Simulation summary

With r²SCAN, we obtain for Ag2GeSr2 in C2/c a principal EFG component Vzz at the Ge site of 3.44 ×10²¹ V/m², an electric field gradient asymmetry η at the germanium nucleus of 0.72, a magnitude of e²qQ/h at the Ge site of 16.3 MHz and a highest NQR transition frequency for Ge of 2.60 MHz.
With r²SCAN, we obtain for Au2Ba8Pd in C2/m a principal EFG component Vzz at the Pd site of -3.65 ×10²¹ V/m², an electric field gradient asymmetry η at the palladium nucleus of 0.92, a magnitude of e²qQ/h at the Pd site of 58.2 MHz and a highest NQR transition frequency for Pd of 15.6 MHz.
With r²SCAN, we obtain for Ba3LiO6Sb in R-3c a principal EFG component Vzz at the O site of 7.06 ×10²¹ V/m², an electric field gradient asymmetry η at the oxygen nucleus of 0.04, a magnitude of e²qQ/h at the O site of 4.37 MHz and a highest NQR transition frequency for O of 1.31 MHz.
Calculations on GaIn2Se8Tl5 in P-42m with r²SCAN+rVV10 yield a principal EFG component Vzz at the Ga site of -1.82 ×10²¹ V/m², an electric field gradient asymmetry η at the gallium nucleus of 0.00, a magnitude of e²qQ/h at the Ga site of 7.53 MHz and a highest NQR transition frequency for Ga of 3.76 MHz.
Calculations on GaNbS2 in P-6m2 with r²SCAN yield a principal EFG component Vzz at the Ga site of -1.85 ×10²¹ V/m², an electric field gradient asymmetry η at the gallium nucleus of 0.00, a magnitude of e²qQ/h at the Ga site of 7.66 MHz, a highest NQR transition frequency for Ga of 3.83 MHz, a principal EFG component Vzz at the Nb site of -4.64 ×10²¹ V/m² and an electric field gradient asymmetry η at the niobium nucleus of 0.00.
Calculations on La2NiRu in Amm2 with r²SCAN yield a principal EFG component Vzz at the Ni site of 4.52 ×10²¹ V/m², an electric field gradient asymmetry η at the nickel nucleus of 0.11, a magnitude of e²qQ/h at the Ni site of 17.7 MHz, a highest NQR transition frequency for Ni of 8.87 MHz, a principal EFG component Vzz at the Ru site of 3.67 ×10²¹ V/m² and an electric field gradient asymmetry η at the ruthenium nucleus of 0.54.
Calculations on FeB-type AgYb with r²SCAN yield a principal EFG component Vzz at the Ag site of 5.02 ×10²¹ V/m² and an electric field gradient asymmetry η at the silver nucleus of 0.71.
With r²SCAN+rVV10, we obtain for Cl6MgScTl in P-31c a principal EFG component Vzz at the Sc site of -0.032 ×10²¹ V/m², an electric field gradient asymmetry η at the scandium nucleus of 0.00, a magnitude of e²qQ/h at the Sc site of 0.172 MHz, a highest NQR transition frequency for Sc of 0.037 MHz, a principal EFG component Vzz at the Cl site of -5.22 ×10²¹ V/m² and an electric field gradient asymmetry η at the chlorine nucleus of 0.42.